formula	space group	case	method	result
MgTiMoSe4	Cm	-	r2SCAN	mass density 5.71 g/cm³; energy above the lowest-energy combination of other phases 98 meV atom⁻¹; E_coh 4.21 eV per atom; electronic density of states at the Fermi level N(EF) 0.37 per eV per atom
cubic aluminum nitride	F-43m	-	r²SCAN+rVV10	maximum M2 (longitudinal acoustic mode) 0.52 10⁻¹⁵ s³/kg; highest value of the Brillouin figure n⁷p²/(ρv) 43.8 10⁻⁹ m² s/kg; pressure dependence of the mean index of refraction d⟨n⟩/dP -1.77 10⁻³ per GPa; maximum stress-optic coefficient 2.00 per TPa
In2GeS4	C2/m	-	r2SCAN	magnetization M 0.00 μB/atom
lanthanum magnesium oxide (La2MgO4)	Cmce	start: r²SCAN, carriers: holes	G0W0 from r²SCAN, with spin-orbit coupling where it matters, averaged at 300 K, over all directions	average hole effective mass (G0W0) 3.29 m_0
(001) AgIn2AsTe2 surface	I-4m2	-	r2SCAN	surface formation energy 0.21 J m-2
monoclinic Ga2S3	Cc	-	PBEsol, with the gap widened to HSE06's	optical dielectric constant ε∞ with the gap opened to match HSE06 5.2; static permittivity εs (HSE06-corrected band gap) 9.6
KMgBO3	P213	-	G0W0 from r²SCAN, with spin-orbit coupling where it matters, averaged at 300 K, over all directions	average hole effective mass (G0W0) 5.83 m_0
strontium germanate (SrGeO3)	P-1	temperature: 300	HSE06	c-axis lattice thermal conductivity at 300 K from the Boltzmann transport equation with HSE06 1.77 W m-1 K-1